Calculated properties

Sn3Pt2Ba3 in Cmcm, #63; r2SCAN; Bader volume averaged over Ba sites: 29.3 Å3; Bader volume averaged over Pt sites: 30.4 Å3; Bader volume averaged over Sn sites: 32.4 Å3
Ba3Sc2P4O16 in P21/c, #14; r2SCAN; energy separation ΔE to the next valence band: 0.00 eV
Mo2Ba5N7 in P-1, #2; r2SCAN; distance between the nearest molybdenum and nitrogen atoms: 1.83 angstrom; distance between the nearest barium and nitrogen atoms: 2.72 angstrom
MnAu5 in P-62m; r2SCAN; shear modulus of elasticity: 27.2 GPa; Young's modulus E: 76.6 GPa; ν: 0.41; crystallographic density Dx: 16.7 g/cm^3; bulk modulus: 141 GPa; universal anisotropic index: 0.27